Computed values

Within PBEsol, macedonite (lead titanium oxide) (remark: without LO-TO splitting) is found to have a highest Γ-point phonon frequency of 677 cm⁻¹. Experimentally, it has a highest zone-centre phonon of 794 cm⁻¹ (tetragonal, single crystal, A1(LO3) mode, Raman).

Cd₃S₄Zn [R3m] was studied in r2SCAN, where its a equals 4.059 angstrom, its c lattice constant equals 40.17 angstrom, its density ρ equals 4.615 g/cm^3 and its mean nearest-neighbour (NN) spacing equals 2.463 angstrom.

Sr2Mg2ZnAg3Si4 [Cm] was studied in HISS, where its calculated band gap equals 0.0 eV.

Al₃InN₄ [Amm2] (-1.5% biaxial strain in the (001) plane) was studied in HSE12, where its calculated band gap equals 3.6 eV.

At₂Cl [C2] (on the lattice of At2Br) was studied in optB86b-vdW, where its calculated lowest direct bandgap equals 0.560 eV.

Within r2SCAN, Si3C [R-3m] is found to have a lowest zone-center optical phonon frequency (negative if imaginary) of 94.09 cm⁻¹.

Within WC, ZrCrAu8 [P4/m] (remark: doubtful) is found to have a spin polarization near the Fermi level of 40.55 %.

Cd₄Co [I4/m] was studied in SevenNet-l3i5 (machine-learned potential), where its ΔHf equals 0.2 eV/atom.

CeIrCoO6 [P312] was studied in r2SCAN, where its ΔHf equals -1.8 eV/atom.

Within r2SCAN, Cd₆Se₇Zn [R3m] (on the lattice of Cd6ZnS7) is found to have a mean nearest-neighbour (NN) spacing of 2.501 angstrom and a mean Se-site bond distance (CN = 4) of 2.518 angstrom.

BrC₂N₂Na [C2/m] was studied in PBEsol, where its arithmetic mean of the Voigt and Reuss shear moduli equals 7.63 GPa, its modulus of elasticity (Hill average) equals 20.08 GPa, its Poisson's ratio (Voigt–Reuss–Hill average) equals 0.316, its polycrystalline longitudinal elastic wave velocity vl equals 3.476 km s⁻¹ and its S-wave velocity of the polycrystalline material equals 1.805 km s⁻¹.

Within rVV10, F₈Ga₂Ta [C2/m] is found to have a ΔHf of -2.7 eV/atom.

Within r2SCAN, In3Al2P4Sb [Imm2] is found to have a volume per atom of 25 Å^3/atom.

Within PBEsol, Ba₃GaO [Pm3̄m] is found to have a volume per atom of 31 Å^3/atom.

Ag₅Ti [P4/mmm] (on the lattice of HfAg5) was studied in MACE-MPA-0 (machine-learned potential), where its lowest zone-center optical phonon frequency (negative if imaginary) equals 53.17 cm⁻¹.

CoFeMn₆Ni₄ [I4/mmm] was studied in r2SCAN, where its net magnetization equals 2.2 μB per atom.

Within r2SCAN, silicon dioxide [Ama2] is found to have a highest phonon frequency at q = 0 for the cell used in the calculation of 1211 cm⁻¹.

CaO₄Sr [C2] was studied in r2SCAN, where its ΔHf equals -2.1 eV/atom.

Nb₄V [R3̄m] was studied in r2SCAN, where its ρ(300 K) equals 39 μΩ-cm.

SiW [P2₁3] was studied in HSE06, where its DOS near EF (about ±0.2 eV) equals 0.436 states/eV per atom.

SrCa3Te2S2 [Cmmm] was studied in r2SCAN (remark: without LO-TO splitting), where its highest Γ-point phonon frequency equals 264 cm⁻¹.

Within AM05, Al₈CoFeMn₂ [I4/mmm] is found to have a net magnetization of 0.2 μB per atom.

Within PBEsol, Y2Ni6B [Fm-3m] is found to have a lowest zone-center optical phonon frequency (negative if imaginary) of 80.91 cm⁻¹.

LiZrNO [P-6m2] was studied in SCAN, where its calculated band gap equals 1.9 eV.

Within HSE03, Ti4RuCu [P4/mmm] is found to have a lowest zone-center optical phonon frequency (negative if imaginary) of 107.3 cm⁻¹.

AgBa₂CCo [P4/mmm] (at 1.5 GPa) was studied in r2SCAN, where its volume per atom equals 24 Å^3/atom.

PdPtSi₄ [P4/mmm] (at 10 GPa) was studied in r2SCAN, where its DOS near EF (about ±0.2 eV) equals 0.198 states/eV per atom.

Within LDA, CdPbS₄Sn₂ [P2/m] is found to have an arithmetic mean of the Voigt and Reuss shear moduli of 30.80 GPa, a modulus of elasticity (Hill average) of 80.38 GPa, a Poisson's ratio (Voigt–Reuss–Hill average) of 0.305, a polycrystalline longitudinal elastic wave velocity vl of 4.175 km s⁻¹, a S-wave velocity of the polycrystalline material of 2.211 km s⁻¹ and a Debye temperature from elastic constants of 260.3 K.

Within r2SCAN, GdLaO2 [C2/m] is found to have a volume per atom of 16 Å^3/atom.

SrGaH5 [P21] was studied in DD-RSH-CAM, where its calculated lowest direct bandgap equals 5.179 eV.

Au₂Nb₂Ti [I4/mmm] was studied in MACE-MPA-0 (machine-learned potential), where its arithmetic mean of the Voigt and Reuss shear moduli equals 57.37 GPa, its modulus of elasticity (Hill average) equals 156.0 GPa, its C11 equals 230.7 GPa, its C12 equals 185.6 GPa, its C13 equals 141.1 GPa and its C33 equals 265.0 GPa.

Within DSH, Cd₂MgTe₃ [Cmc2₁] is found to have a calculated lowest direct bandgap of 2.581 eV.